Task: estimate the r2SCAN result for S on Ge's site next to interstitial F in diamond-cubic Ge (space group Fd-3m) (in its lowest form at each charge).
Answer: lowest eigenvalue of the elastic dipole tensor in charge state +1, with the Fermi level at the VBM (positive for lattice expansion) 4.6 eV, intermediate principal value of the elastic dipole tensor (positive = expansive) for charge state +1, Fermi level at the VBM 4.6 eV and largest elastic dipole eigenvalue at charge +1, Fermi energy at the valence-band maximum (positive if the lattice expands) 8.5 eV

Task: estimate the r2SCAN result for the sulfur-magnesium pair (S(P)–Mg(Ga)) in zinc-blende GaP (space group F-43m, No. 216) (ground-state structure at each charge state q) (remark: not checked against measurements).
Answer: lowest principal elastic dipole moment at charge 0 (positive sign: defect expands the lattice) 3.3 eV, second-largest principal component of the elastic dipole tensor for charge state 0 (positive if the defect expands the lattice) 4.2 eV and largest principal value of the elastic dipole tensor in charge state 0 (positive for lattice expansion) 4.2 eV